{"compound": "tribarium silicate (Ba3SiO5)", "space_group": "I4/mcm, #140", "method": "r2SCAN meta-GGA", "energy of formation [eV/atom]": -3.20}